Computed values

PBEsol+DMFT gives Li2AlRhO4 (P2/m) a computed band gap of 2.4 eV. HISS predicts that B1 gallium nitride (+1.5% equibiaxial strain in (110)) has a computed smallest direct gap of 5.051 eV, an energy relative to the unstrained cell of 7.907 meV/atom and a mean in-plane stress, positive in tension of 9.052 GPa. As measured, unstrained GaN (P63mc) has a band gap of 3.45 eV (298 K, direct). PBEsol+SOC predicts that CaLaIn4 (Imm2) has a density of states within about 0.2 eV of the Fermi level of 0.566 states/eV per atom. DFT-r2SCAN gives HfRh2Zn (P4/mmm) a volume of 15 Å³ per atom. DFT-PBEsol gives FrScO2 (P6_3/mmc) a volume of 16 Å³ per atom. DFT-PBEsol gives Ba2V2Se2OF2 (I4/mmm) (-0.75% [100] uniaxial strain) (remark: not the ground state; doubtful) a lowest optical phonon at the zone centre (negative if imaginary) of -116.9 cm⁻¹. DFT-HSE06 gives BeCdSn2As4 (I-4) a computed smallest direct gap of 0.796 eV. DFT (LDA) gives TaPt (Cmcm) a volume of 16 Å³ per atom. TPSSh predicts that PdPtAgS3 (C2/m) has an energy of mixing from Pd2AgS3 and Pt2AgS3 in the P-3m1 structure of -9.052 meV/atom. ωB97X gives CdMg2O3 (P3m1) a computed smallest direct gap of 7.361 eV. PET-OMAD-S (machine-learned potential) gives ordered InP0.25Sb0.75 (R3m) (remark: without LO-TO splitting) a highest zone-center phonon frequency of 294 cm⁻¹. DFT-PBEsol gives LiC2Se2 (C2/m) (remark: without LO-TO splitting) a highest zone-center phonon frequency of 1427 cm⁻¹. DFT-HSE06 predicts that VWSi2C4 (P3m1) has a lowest optical phonon at the zone centre (negative if imaginary) of 86.74 cm⁻¹. DFT-PBEsol gives IrTaO4 (I4_1md) (remark: doubtful) a static dielectric constant of 22. PBEsol+DMFT predicts that IrNi2Cu (P4/mmm) has a computed band gap of 0.0 eV. DFT-HSE06 predicts that Rb2InSbI6 (R3) (at 1 GPa) has a volume of 44 Å³ per atom.